Computed values

Within r2SCAN on HSE06 geometries, the N–Zn complex (N_{O}–Zn_{In}) in bixbyite In2O3 (charge +1, spin 1/2, on the In site with 6 O at a mean 2.19 Å, about C1 symmetry, nucleus: In with 5 O at 2.12 to 2.24 Å and 1 N at 2.29 Å, 2.29 Å from the atom with the most spin) (remark: the isotropic part lacks core polarization) is found to have a Fermi contact hyperfine parameter a of ¹¹⁵In of -120 MHz and an axial hyperfine parameter b for indium-115 (with A∥ = a + 2b) of 2.65 MHz.
Within PBEsol on HSE06 geometries, the Sn–vacancy complex (Sn_{In}–V_{P}) in InP (charge +1, spin 1/2, about Cs symmetry, nucleus: In with 4 P at 2.55 to 2.57 Å, 7.22 Å from the atom with the most spin) (remark: this charge is never the stable one; rough, as it's sensitive to the k-mesh; the isotropic part lacks core polarization) is found to have a Fermi contact hyperfine parameter a of ¹¹⁵In of 65.9 MHz and an axial hyperfine parameter b for indium-115 (with A∥ = a + 2b) of 2.74 MHz.
The Li–F complex (Li_{Zn}–F_{i}) in monoclinic ZnGaInO4 (P2/m) (Ga and Zn ordered in rows, charge -1, spin 1/2, about C1 symmetry, nucleus: In with 6 O at 2.14 to 2.23 Å, 5.04 Å from the atom with the most spin) was studied in PBEsol on HSE06 geometries (remark: the isotropic part lacks core polarization), where its Fermi contact hyperfine parameter a of ¹¹⁵In equals -4.59 MHz and its axial hyperfine parameter b for indium-115 (with A∥ = a + 2b) equals 0.19 MHz.
The In–Mn complex (In_{Ga}–Mn_{Ga}) in GaN (charge +1, spin 3/2, about C1 symmetry, nucleus: In with 4 N at 2.09 to 2.16 Å, part of the defect, 3.21 Å from the atom with the most spin) was studied in PBEsol on HSE06 geometries (remark: the isotropic part lacks core polarization), where its Fermi contact hyperfine parameter a of ¹¹⁵In equals 36.4 MHz and its axial hyperfine parameter b for indium-115 (with A∥ = a + 2b) equals 2.12 MHz.